We ran ωB97M-V//r²SCAN+rVV10 on AlMe2(OiPr) adsorbed on α-cristobalite SiO2(101) with 4.9 single silanols per nm² (coverage 0.61 per nm², intact) (remark: the same calculation in r2SCAN+rVV10 missed its lab check; counts from the monomer, though the vapour can be largely dimers) and found that its E_ad (negative values indicate attraction to the surface) is -1.61 eV.

We ran RPA@PBEsol//r²SCAN+rVV10 on HF on the chlorinated (-111) surface of monoclinic HfO2, carrying 2.3 terminal and 6.9 bridging Cl per nm² (associative (non-dissociative) adsorption at 0.76 nm⁻²) (remark: not checked against measurements; at best metastable, as a reacted form is lower in r2SCAN+rVV10) and found that its E_ad (negative values indicate attraction to the surface) is -0.25 eV.